DFT results

* hexagonal CuSrSb (P6<sub>3</sub>/mmc), Sb-site Sn (Sn<sub>Sb</sub>), 1 in 8: TPSS (remark: doubtful: it includes the strain energy of another functional's geometry) substitution energy 0.81 eV
* HfZrNbTe6, I substituting for Te (next to 1 Hf and 2 Zr) in a sheet, 1 in 18: PET-OMat-S (machine-learned potential) substitution energy -0.33 eV
* monoclinic TaTiSi<sub>4</sub> (C2), Si-site Sn (Sn<sub>Si</sub>) (site 1 of 4), 1 in 20: PW91 (remark: doubtful: it includes the strain energy of another functional's geometry) substitution energy 1.58 eV
* TaMoS2Se2 (P-6m2), Fe substituting for Mo, under -3% of biaxial strain in the (0001) plane (on the ordered crystal's own axes), 1 in 4: PW91 (remark: doubtful: it includes the strain energy of another functional's geometry) substitution energy 2.81 eV
* rhombohedral Zn<sub>2</sub>AuPtGe<sub>2</sub> (R3m), Ge-site Si (Si<sub>Ge</sub>) (next to 1 Au, 3 Pt and 6 Zn), 1 in 8: PBE (remark: doubtful: it includes the strain energy of another functional's geometry) substitution energy -0.05 eV
* Mg4CdZnO6 (P-3m1), Li substituting for Zn, 1 in 4: PET-OMat-S (machine-learned potential) substitution energy -0.67 eV
* NiMg (Pm-3m), Au substituting for Ni, 1 in 16: RPBE (remark: doubtful: it includes the strain energy of another functional's geometry) substitution energy -0.78 eV
* cubic silver thioarsenate (P-43m), As-site Ge (Ge<sub>As</sub>), 1 in 4: LDA (remark: doubtful: it includes the strain energy of another functional's geometry) substitution energy -1.19 eV
* orthorhombic ordered Ga<sub>0.75</sub>Al<sub>0.25</sub>P (Amm2), P-site N (N<sub>P</sub>) (next to 4 Ga), 1 in 16: vdW-DF-C09 (remark: doubtful: it includes the strain energy of another functional's geometry) substitution energy 0.39 eV
* trigonal Ge2Sc2Te5 (P-3m1, trigonal), Hg on the Sc site, 1 in 8: rev-vdW-DF2 substitution energy 3.05 eV
* rocksalt calcium selenide, Se-site Te (Te<sub>Se</sub>), 1 in 16: r2SCAN substitution energy 1.03 eV
* orthorhombic Pt<sub>3</sub>LaSi (Pmm2), Si-site Ge (Ge<sub>Si</sub>), 1 in 6: PBEsol (remark: doubtful: it relaxed to a cell whose proportions differ from the given one's by over 8%) substitution energy 0.80 eV
* Li4Zn4AsP3 (P-43m), Sn substituting for As, 1 in 4: PET-OMAD-S+D3(BJ) (machine-learned potential) substitution energy 2.14 eV
* beta-ZrBaP<sub>2</sub>O<sub>8</sub>, P-site Ge (Ge<sub>P</sub>), 1 in 6: PBE (remark: doubtful: it includes the strain energy of another functional's geometry) substitution energy 4.96 eV
* In2SbAs (P-4m2), Sn substituting for In, 1 in 16: r2SCAN+SOC (remark: doubtful: it includes the strain energy of another functional's geometry) substitution energy 0.79 eV
* rhombohedral BiTi<sub>2</sub>LaO<sub>6</sub> (R32), O-site Cl (Cl<sub>O</sub>) (3-fold site), 1 in 18: MACE-MPA-0 (machine-learned potential) substitution energy 3.27 eV